{"formula": "HfZrO4", "sg": "P-1", "case": "In on Hf's site, an ordered alloy", "xc": "r2SCAN meta-GGA", "unpaired electrons (charge +1)": 0.0, "unpaired electrons (charge 0)": 1, "unpaired electrons (charge -1)": 0.0}
{"formula": "ordered In0.125Al0.875N", "sg": "Cm, #8", "case": "Zr(Al), ordered alloy, Wyckoff position 4b, coordinated by 4 N at an average distance of 1.90 Å", "xc": "r2SCAN meta-GGA", "unpaired electrons (charge +1)": 0.0, "unpaired electrons (charge 0)": 1}
{"formula": "2H-MoS2", "sg": "P63/mmc", "case": "interstitial N", "xc": "r²SCAN+rVV10", "remark": "the spin is unsure; a lower state may be missing", "unpaired electrons (charge 0)": 1, "unpaired electrons (charge -1)": 0.0, "local moment on the N atom (charge 0, in its PAW sphere) [μB]": 0.03}
{"formula": "ZrO2", "sg": "P42/nmc, #137", "case": "Ni(Zr)", "xc": "r2SCAN meta-GGA", "unpaired electrons (charge +6)": 2, "unpaired electrons (charge +5)": 1, "unpaired electrons (charge +4)": 0.0, "unpaired electrons (charge -1)": 3, "unpaired electrons (charge -2)": 2, "unpaired electrons (charge -3)": 1}
{"formula": "4H-SiC", "sg": "P63mc", "case": "Cu on C's site, on the 2a site with 4 Si neighbours at a mean 1.89 Å", "xc": "r2SCAN meta-GGA", "remark": "the spin is unsure", "unpaired electrons (charge +3)": 0.0, "unpaired electrons (charge +2)": 1, "unpaired electrons (charge -2)": 1, "local moment on the Cu atom (charge +2, in its PAW sphere) [μB]": 0.15, "local moment on the Cu atom (charge -2, in its PAW sphere) [μB]": 0.19}
{"formula": "monoclinic HfO2", "case": "Mg(Hf)", "xc": "r2SCAN meta-GGA", "unpaired electrons (charge 0)": 0.0, "unpaired electrons (charge -1)": 1, "unpaired electrons (charge -2)": 0.0}
{"formula": "MgO", "case": "P(O)", "xc": "r2SCAN meta-GGA", "remark": "the spin is unsure", "unpaired electrons (charge +5)": 0.0, "unpaired electrons (charge +3)": 0.0, "unpaired electrons (charge +1)": 2, "unpaired electrons (charge 0)": 1, "unpaired electrons (charge -1)": 0.0, "local moment on the P atom (charge +1, in its PAW sphere) [μB]": 0.68}
{"formula": "h-BN", "sg": "P63/mmc, #194", "case": "Ru(i)", "xc": "r²SCAN+rVV10", "remark": "the spin is unsure; a lower state may be missing", "unpaired electrons (charge +2)": 0.0, "unpaired electrons (charge +1)": 1, "unpaired electrons (charge 0)": 2, "unpaired electrons (charge -1)": 1, "unpaired electrons (charge -2)": 0.0, "local moment on the Ru atom (charge +1, in its PAW sphere) [μB]": 0.83}
{"formula": "rutile TiO2", "case": "Cu(i)", "xc": "r2SCAN meta-GGA", "remark": "the spin is unsure; a lower state may be missing", "unpaired electrons (charge +2)": 1, "unpaired electrons (charge +1)": 0.0, "unpaired electrons (charge 0)": 1, "local moment on the Cu atom (charge +2, in its PAW sphere) [μB]": 0.59}
{"formula": "β-Si3N4", "case": "Rh(Si)", "xc": "r2SCAN meta-GGA", "remark": "the spin is unsure", "unpaired electrons (charge +1)": 0.0, "unpaired electrons (charge 0)": 1, "unpaired electrons (charge -1)": 2, "unpaired electrons (charge -2)": 3, "unpaired electrons (charge -4)": 1, "unpaired electrons (charge -5)": 0.0}
{"formula": "C", "sg": "Fd-3m, #227", "case": "Co(i)", "xc": "r2SCAN meta-GGA", "remark": "a lower state may be missing", "unpaired electrons (charge +1)": 2, "unpaired electrons (charge 0)": 1, "unpaired electrons (charge -1)": 0.0, "local moment on the Co atom (charge +1, in its PAW sphere) [μB]": 1.17, "local moment on the Co atom (charge 0, in its PAW sphere) [μB]": 0.56}
{"formula": "Al7BN8", "sg": "Cm, #8", "case": "Ti(B), ordered alloy", "xc": "r2SCAN meta-GGA", "remark": "the spin is unsure", "unpaired electrons (charge +1)": 0.0, "unpaired electrons (charge 0)": 1, "unpaired electrons (charge -1)": 2, "local moment on the Ti atom (charge 0, in its PAW sphere) [μB]": 0.84, "local moment on the Ti atom (charge -1, in its PAW sphere) [μB]": 1.52}
{"formula": "ferroelectric LiTaO3", "case": "As(Ta)", "xc": "r2SCAN meta-GGA", "remark": "the spin is unsure", "unpaired electrons (charge +1)": 1, "unpaired electrons (charge 0)": 0.0, "unpaired electrons (charge -2)": 0.0}
{"formula": "rutile MgF2", "sg": "P42/mnm", "case": "interstitial As", "xc": "r2SCAN meta-GGA", "remark": "the spin is unsure; a lower state may be missing", "unpaired electrons (charge +5)": 0.0, "unpaired electrons (charge +3)": 0.0, "unpaired electrons (charge +2)": 1, "unpaired electrons (charge +1)": 0.0, "unpaired electrons (charge 0)": 1, "unpaired electrons (charge -1)": 0.0}